Calculated properties

| Formula | Symmetry | System | Theory | Remark | E_surf [J/m^2] | experimental value |
|---|---|---|---|---|---|---|
| monoclinic HfO2 | P2_1/c | (010) surface plane, 7.8 Å film | DFT-PBEsol | - | 2.72 | - |
| β-Sn | I4_1/amd | (001) surface plane, 4.0 Å film | LDA (VWN) | doubtful: it includes the strain energy of another functional's geometry | 0.65 | Sn (I41/amd): mean surface energy 0.69 J/m² |
| Pb2 S1 Se1 | P4/mmm | (110) surface plane, 12.0 Å film | DFT (LDA) | doubtful: it includes the strain energy of another functional's geometry | 0.30 | - |
| Au1 Cu1 Sb1 | Pmm2 | (010) surface plane, 6.3 Å film | DFT-PBEsol | - | 0.79 | - |
| wurtzite ZnTe | P6_3mc | (11-20) surface plane, 8.5 Å film | DFT (LDA) | - | 0.38 | ZnTe (F-43m): surface energy 0.56 J/m² ((110) face, fracture energy, fracture experiments) |
| Cu1 Ga1 S2 | Pmn2_1 | (100) surface plane, 7.5 Å film | PW91 | doubtful: it includes the strain energy of another functional's geometry | 0.35 | - |
| L10 NiFe | P4/mmm | (101) surface plane, 8.1 Å film | PET-OMat-S (machine-learned potential) | - | 2.15 | - |
| 2H-CuScO2 | P63/mmc | (11-20) surface, 6.4 Å film | rigid-ion Morse (force field) | - | 1.13 | - |
| Ge2 Ni1 Ti1 | Pmn2_1 | (100) surface plane, 5.8 Å film | DFT-r2SCAN | - | 1.24 | - |
| O2 Ti1 | Pnma | (001) surface plane, 13.5 Å film | SCAN | doubtful: it includes the strain energy of another functional's geometry | 0.86 | O2 Ti1 (rutile, P42/mnm): mean surface energy 2.2 J/m² (surface enthalpy) |
| In1 Ni2 Sb1 | Pmn2_1 | (100) surface plane, 5.7 Å film | RPBE | - | 1.07 | - |
| As1 Si1 Ta1 | P4/nmm | (100) surface plane, 7.0 Å film | PET-OMAD-S (machine-learned potential) | - | 2.07 | - |